SiO<sub>2</sub> on Si<sub>0.5</sub>Ge<sub>0.5</sub>(001) coherently strained to Si, Si dangling bond (backed by two Si and one Ge, a centre of the Pb family) with added F near the interface, 0.9 Å from interface 1 on the Si<sub>0.5</sub>Ge<sub>0.5</sub> side
functional: HSE06
remark: one site in one model; the site was built around H, so may be tight; a lower structure may be missing; not checked against measurements
binding energy of F referenced to interstitial F (8.4 Å into Si<sub>0.5</sub>Ge<sub>0.5</sub>), Fermi energy at the VBM of Si<sub>0.5</sub>Ge<sub>0.5</sub>, positive = bound: 2.76 eV
F trapping energy relative to the F interstitial 8.4 Å into Si<sub>0.5</sub>Ge<sub>0.5</sub> (positive = bound), E<sub>F</sub> at the gap center of Si<sub>0.5</sub>Ge<sub>0.5</sub>: 3.04 eV
energy to release F into an interstitial site 8.4 Å into Si<sub>0.5</sub>Ge<sub>0.5</sub>, Fermi level at the Si<sub>0.5</sub>Ge<sub>0.5</sub> conduction-band minimum: 2.31 eV